Calculated properties

DFT (r2SCAN) predicts that lanthanum gallate (space group I4/mcm, #140) has an electron effective mass in the ab plane of 0.65 m₀ and an electron effective mass along the c axis of 0.74 m₀. r2SCAN+rVV10 predicts that the sodium indium neptunium bromide NaInNpBr6 (space group P-31c, #163) has an electron effective mass in the ab plane of 13 m₀ and an electron effective mass along the c axis of 15 m₀. r2SCAN+rVV10 predicts that TlNpS2Cl (space group P21/m) has an electron mass parallel to the b-axis of 3.3 m₀, an effective mass mn* for electrons 12° away from [10−1] of 33 m₀ and an effective mass mn* for electrons 15° away from [101] of 37 m₀. DFT (r2SCAN) gives the thallium copper hafnium sulfide TlCuHfS3 (space group Cmcm, #63) a me* along a of 0.29 m₀, an electron effective mass along the c axis of 2.4 m₀ and an electron mass parallel to the b-axis of 3.9 m₀. r2SCAN+rVV10 predicts that FeN2F2 (space group C2/m) has a me* along a of 23 m₀ and an electron mass parallel to the b-axis of 35 m₀. r2SCAN+rVV10 predicts that ScCmCl6 (space group C2, #5) has an electron mass parallel to the b-axis of 14 m₀, an electron effective mass along [101] of 16 m₀ and an effective mass mn* for electrons 5° away from [10−1] of 24 m₀. r2SCAN+rVV10 gives C2H4N2O4 (space group P-1, #2) an effective electron mass along a direction 6° from [010] of 5.9 m₀ and a me* (5° from c*) of 44 m₀. r2SCAN+rVV10 gives the barium magnesium tin telluride BaMgSnTe3 (space group P21/m, #11) an electron mass parallel to the b-axis of 0.28 m₀, an electron effective mass at 2° from the a axis of 0.85 m₀ and a me* (2° from c*) of 2.3 m₀. r2SCAN+rVV10 gives C16H12Ca3N2O16 (space group P-1) a me* along a of 2.4 m₀ and an electron mass 9° off the c-axis of 13 m₀. r2SCAN+rVV10 predicts that C8H20BNaO4 (space group P21212, #18) has an electron mass parallel to the b-axis of 1.1 m₀, a me* along a of 1.2 m₀ and an electron effective mass along the c axis of 5.2 m₀. r2SCAN+U predicts that RbKCrO3 (space group P-1) has an effective mass mn* for electrons 21° away from [1−11] of 1.9 m₀, an effective mass mn* for electrons 7° away from [11−1] of 6.4 m₀ and an effective mass mn* for electrons 8° away from [011] of 13 m₀. DFT (r2SCAN) gives NaBi2IrO6 (space group P21/c) a me* at 4° from the (100) plane normal of 1.6 m₀, an electron mass parallel to the b-axis of 2.0 m₀ and an electron mass 4° off the c-axis of 4.1 m₀. DFT (r2SCAN) gives ScCm2TaO7 (space group Imma) a me* along a of 0.78 m₀, an electron effective mass along the c axis of 0.81 m₀ and an electron mass parallel to the b-axis of 0.97 m₀. DFT (r2SCAN) gives MoGdO4Br (space group P-1, #2) an effective mass mn* for electrons 13° away from [101] of 1.3 m₀, an effective mass mn* for electrons 11° away from [110] of 2.1 m₀ and an effective mass mn* for electrons 19° away from [1−10] of 2.3 m₀. r2SCAN+rVV10 gives the lithium lutetium bromide Li3LuBr6 (space group C2/c, #15) an electron effective mass at 5° from the a axis of 1.1 m₀, an electron mass parallel to the b-axis of 1.2 m₀ and a me* (5° from c*) of 1.3 m₀. r2SCAN+rVV10 predicts that Cs2TeBr2F4 (space group I4/mmm) has an electron effective mass along the c axis of 0.26 m₀. r2SCAN+rVV10 predicts that indium selenide chloride (space group P21/c, #14) has a me* (8° from c*) of 0.53 m₀, an electron mass parallel to the b-axis of 0.65 m₀ and an electron effective mass at 8° from the a axis of 0.76 m₀. DFT (r2SCAN) gives the yttrium hafnium oxide Y2HfO5 (space group Pnma, #62) an electron mass parallel to the b-axis of 0.67 m₀, a me* along a of 0.69 m₀ and an electron effective mass along the c axis of 1.5 m₀. r2SCAN+U predicts that manganic phosphate (space group P-1, #2) has an electron mass 3° off the c-axis of 0.97 m₀, an effective mass mn* for electrons 9° away from [1−10] of 1.7 m₀ and an effective mass mn* for electrons 5° away from [110] of 12 m₀. r2SCAN+rVV10 predicts that C4H3KO4 (space group Pbcm, #57) has a me* along a of 4.3 m₀, an electron mass parallel to the b-axis of 5.6 m₀ and an electron effective mass along the c axis of 23 m₀. DFT (r2SCAN) predicts that the sodium cerium fluoride Na2CeF6 (space group P321, #150) has an electron effective mass along the c axis of 24 m₀. r2SCAN+rVV10 gives C17H11LaO11 (space group P-1) an effective mass mn* for electrons 14° away from [11−1] of 9.5 m₀, an effective mass mn* for electrons 8° away from [1−1−1] of 11 m₀ and an electron effective mass at 32° from the a axis of 35 m₀. r2SCAN+rVV10 predicts that the silver iridium iodide AgIrI4 (space group C2/m, #12) has an electron mass parallel to the b-axis of 0.40 m₀, an electron effective mass at 8° from the a axis of 2.6 m₀ and a me* (8° from c*) of 11 m₀. DFT (r2SCAN) gives NaTaS2 (space group P63/mmc) an electron effective mass in the ab plane of 0.71 m₀ and an electron effective mass along the c axis of 0.38 m₀. r2SCAN+rVV10 predicts that the potassium silver yttrium chloride KAg2YCl6 (space group R3, #146) has an electron effective mass in the ab plane of 0.46 m₀ and an electron effective mass along the c axis of 0.45 m₀. r2SCAN+rVV10 predicts that In5CuSe4S4 (space group P-42m, #111) has an electron effective mass in the ab plane of 0.15 m₀ and an electron effective mass along the c axis of 0.16 m₀. DFT (r2SCAN) gives ScInB2O6 (space group R-3, #148) an electron effective mass in the ab plane of 0.68 m₀ and an electron effective mass along the c axis of 0.97 m₀. r2SCAN+U predicts that Co3F8·2H2O (space group P-1) has an electron effective mass at 8° from the a axis of 11 m₀ and an effective mass mn* for electrons 21° away from [11−1] of 35 m₀. r2SCAN+rVV10 predicts that the barium hafnium sulfide Ba2HfS4 (space group P21/m, #11) has a conduction-band effective mass normal to the (001) plane of 0.50 m₀, a me* along a of 0.89 m₀ and an electron mass parallel to the b-axis of 0.94 m₀. r2SCAN+rVV10 gives CaH2At2 (space group C2/m) an electron mass parallel to the b-axis of 0.50 m₀, a me* at 10° from the (100) plane normal of 0.74 m₀ and an electron mass 10° off the c-axis of 2.7 m₀. r2SCAN+rVV10 predicts that the rubidium potassium indium bromide Rb2KInBr4 (space group P2/m, #10) has an electron mass parallel to the b-axis of 0.41 m₀, a me* (13° from c*) of 0.62 m₀ and an electron effective mass at 13° from the a axis of 1.5 m₀. r2SCAN+rVV10 gives C10H18N2O7Zn (space group P-1, #2) an electron effective mass at 7° from the a axis of 3.0 m₀ and an effective electron mass along a direction 7° from [010] of 5.7 m₀.